Computed values

Crystal; Case; Method; Remark; Result
Al(N(CH3)2)I adsorbed on Al/Cu-terminated θ-CuAl2(101); -; rev-vdW-DF2; -; "net Bader charge of the adsorbate -0.07 e; adsorbate-induced work function change, one adsorbate per 1.41 nm² -0.15 eV; largest harmonic frequency of the adsorbed species 3001 cm^-1"
RuCl2(CO)3 adsorbed on Ru/Si-terminated CsCl-type RuSi(110) precovered with 16.5 Ru per nm²; in-plane cell area 0.97 nm²; rev-vdW-DF2; "the program warned about an electronic state; an adsorbed state may be short-lived; it may split as it lands"; "net Bader charge of the adsorbate -1.53 e; adsorption-induced work function change 0.18 eV; largest harmonic frequency of the adsorbed species 2006 cm^-1"
SiMe4 adsorbed on bare rutile SnO2(110); molecular adsorption, coverage 0.78 nm⁻²; r2SCAN+rVV10; -; "net Bader charge of the adsorbate 0.15 e; E_vac(after adsorption) − E_vac(before adsorption) -0.91 eV"
c-CH2CHCHCHCHCH on RuAl(110) with mixed Al/Ru termination; -; rev-vdW-DF2; -; "net Bader charge of the adsorbate -0.62 e; adsorbate-induced work function change, one adsorbate per 1.01 nm² -0.75 eV; largest harmonic frequency of the adsorbed species 3066 cm^-1"
RhCl3 adsorbed on Rh(111) already carrying 6.0 Cl adatoms per square nanometre; in-plane cell area 1.01 nm²; rev-vdW-DF2; an adsorbed state may be short-lived; "net Bader charge of the adsorbate -0.46 e; adsorption-induced work function change 0.62 eV; largest harmonic frequency of the adsorbed species 347 cm^-1"
MoBr2 adsorbed on Mo(110) precovered with 6.2 Br per nm²; 1.12 nm² cell; rev-vdW-DF2; -; "net Bader charge of the adsorbate -0.35 e; adsorption-induced work function change 0.59 eV; largest harmonic frequency of the adsorbed species 250 cm^-1"
atomic Zr adsorbed on Al-terminated D023-ZrAl3(110); -; rev-vdW-DF2; -; "net Bader charge of the adsorbate 0.57 e; adsorbate-induced work function change, one adsorbate per 1.47 nm² -0.42 eV; largest harmonic frequency of the adsorbed species 178 cm^-1"
HCOOH on EtCp-precovered Ru(10-15) (1.8 EtCp/nm²); in-plane cell area 1.69 nm²; rev-vdW-DF2; an adsorbed state may be short-lived; "net Bader charge of the adsorbate -0.57 e; adsorption-induced work function change 0.09 eV; largest harmonic frequency of the adsorbed species 3367 cm^-1"
Si2Cl6 adsorbed on Si-terminated IrSi(011) (axes b < a < c) precovered with 2.5 CH2CHCH2 per nm²; 1.57 nm² cell; rev-vdW-DF2; -; "net Bader charge of the adsorbate -0.03 e; adsorption-induced work function change 0.04 eV; largest harmonic frequency of the adsorbed species 592 cm^-1"
SiH3(NiPr2) adsorbed on amorphous HfO2 with 6.7 F per nm²; coverage 0.84 per nm², intact; r2SCAN+rVV10; "one small patch, and a learned potential made the glass; the surface is metastable, as it has a lower form"; "net Bader charge of the adsorbate 0.10 e; E_vac(after adsorption) − E_vac(before adsorption) -0.85 eV"
SiIOH adsorbed on Mo/Si-terminated tetragonal MoSi2(110); -; rev-vdW-DF2; some starts fell apart, so it may be short-lived; "net Bader charge of the adsorbate -0.25 e; adsorbate-induced work function change, one adsorbate per 1.25 nm² 0.11 eV; largest harmonic frequency of the adsorbed species 3689 cm^-1"
CH2CHCH2 on Cl-precovered (1.9 nm⁻²) Ni-terminated δ-Ni2Si(100), b<a<c; in-plane cell area 1.05 nm²; rev-vdW-DF2; -; "net Bader charge of the adsorbate -0.13 e; adsorption-induced work function change -0.54 eV; largest harmonic frequency of the adsorbed species 3124 cm^-1"
CH3CH2OH adsorbed on Ir(111) precovered with 3.1 acac per nm²; 1.61 nm² cell, acac: acetylacetonate; rev-vdW-DF2; "the layer has a lower arrangement that the search missed; the search may have missed a lower arrangement of the layer"; "net Bader charge of the adsorbate 0.09 e; adsorption-induced work function change -0.03 eV; largest harmonic frequency of the adsorbed species 3212 cm^-1"
CH3C(CH)N adsorbed on the Co/Si-terminated CoSi2(110) surface; -; rev-vdW-DF2; -; "net Bader charge of the adsorbate -1.86 e; adsorbate-induced work function change, one adsorbate per 1.21 nm² -0.51 eV; largest harmonic frequency of the adsorbed species 3033 cm^-1"
NO on Si(110) whose top Si atoms each carry one H; molecular adsorption, coverage 0.80 nm⁻²; r2SCAN+rVV10; at best metastable, as a reacted form is lower in r2SCAN+rVV10; "net Bader charge of the adsorbate -0.02 e; E_vac(after adsorption) − E_vac(before adsorption) -0.02 eV; unsigned net spin moment of the adsorbate by Hirshfeld population analysis 0.97 μB"
MgCp2 adsorbed on GaN(0001), with OH on three in four of the top Ga atoms and H2O on the rest; molecular adsorption, coverage 0.95 nm⁻²; r2SCAN+rVV10; "partly dissociated, with a bond stretched by over 18%; the gap nearly closes, so it's sensitive to the cell and method; the slab has an unscreened polarization field; the surface is metastable, as it has a lower form; a bond of the surface opens"; "net Bader charge of the adsorbate 0.22 e; E_vac(after adsorption) − E_vac(before adsorption) 1.61 eV"
CoCl adsorbed on the H-precovered (15.4 nm⁻²), Co/Si-terminated CoSi(100) surface; in-plane cell area 1.17 nm²; rev-vdW-DF2; the program warned about an electronic state; "net Bader charge of the adsorbate -0.34 e; adsorption-induced work function change 0.80 eV; largest harmonic frequency of the adsorbed species 379 cm^-1"
SiHCl2 adsorbed on Si-terminated PtSi(011) (axes b < a < c) precovered with 4.4 PF3 per nm²; in-plane cell area 1.58 nm²; rev-vdW-DF2; "the surface itself rearranges; the layer rearranges into a higher form than its reference, and a lower one may exist; an adsorbed state may be short-lived; the layer has a lower arrangement that the search missed; the search may have missed a lower arrangement of the layer"; "net Bader charge of the adsorbate -0.03 e; adsorption-induced work function change 0.27 eV; largest harmonic frequency of the adsorbed species 2230 cm^-1"
Ni(Me-amd)2 adsorbed on Al/Ni-terminated NiAl(110) precovered with 2.4 Me-amd per nm²; 1.64 nm² cell, Me-amd: N,N'-dimethylacetamidinate; rev-vdW-DF2; an adsorbed state may be short-lived; "net Bader charge of the adsorbate -1.90 e; adsorption-induced work function change -0.32 eV; largest harmonic frequency of the adsorbed species 3059 cm^-1"
HNMe2 adsorbed on fluorinated α-Al2O3(1-102), with 8.2 terminal F and 8.2 bridging F per nm²; molecular adsorption, coverage 0.82 nm⁻²; r2SCAN+rVV10; "the surface is metastable, as it has a lower form; a bond of the surface opens"; "net Bader charge of the adsorbate 0.09 e; E_vac(after adsorption) − E_vac(before adsorption) -2.54 eV"
CH3 adsorbed on Al/Ir-terminated IrAl(110) precovered with 2.9 CH2CHCH2 per nm²; 1.02 nm² cell; rev-vdW-DF2; -; "net Bader charge of the adsorbate -0.23 e; adsorption-induced work function change -0.05 eV; largest harmonic frequency of the adsorbed species 3012 cm^-1"
XeF2 on a free-standing WS2 monolayer; molecular adsorption, coverage 0.72 nm⁻²; r2SCAN+rVV10; -; "net Bader charge of the adsorbate -0.02 e; E_vac(after adsorption) − E_vac(before adsorption) 0.00 eV"